{"compound": "diamond cubic Si", "system": "substitutional Cd impurity, charge +1, spin 3/2, about Td symmetry, nucleus: Si with 4 Si at 2.35 to 2.36 Å, 9.73 Å from the atom with the most spin, mean of 12 alike", "method": "HSE06", "∫(ρ↑ − ρ↓) dV over the atom's Voronoi cell [electrons]": 0.009, "Np↑ − Np↓ in the atom's PAW sphere [electrons]": 0.004}
{"compound": "ZnGaInO4", "space_group": "P2/m, no. 10", "system": "Ag atom occupying a Ga lattice site, Ga and Zn ordered in rows, charge +1, spin 1/2, about Cs symmetry, nucleus: Ag with 5 O at 1.97 to 2.25 Å, part of the defect, 2.25 Å from the atom with the most spin", "method": "HSE06", "∫(ρ↑ − ρ↓) dV over the atom's Voronoi cell [electrons]": 0.132, "integrated s spin density inside the atomic PAW sphere [electrons]": -0.004, "Np↑ − Np↓ in the atom's PAW sphere [electrons]": 0.003, "d-orbital spin population in the atom's PAW sphere [electrons]": 0.130, "f-orbital spin population in the atom's PAW sphere [electrons]": 0.001}
{"compound": "monoclinic HfO2", "system": "O monovacancy, charge -1, spin 1/2, on the O site with 4 Hf at a mean 2.20 Å, about C1 symmetry, nucleus: Hf with 6 O at 2.05 to 2.25 Å, 3.39 Å from the atom with the most spin", "method": "DD-PBE0 on HSE06 geometries", "∫(ρ↑ − ρ↓) dV over the atom's Voronoi cell [electrons]": 0.075}
{"compound": "β-Si3N4", "space_group": "P6_3/m, no. 176", "system": "Cr atom occupying a Si lattice site, charge -2, spin 2, about Cs symmetry, nucleus: Si with 4 N at 1.64 to 1.76 Å, 3.08 Å from the atom with the most spin, mean of 2 alike", "method": "DD-PBE0 on HSE06 geometries", "∫(ρ↑ − ρ↓) dV over the atom's Voronoi cell [electrons]": 0.019}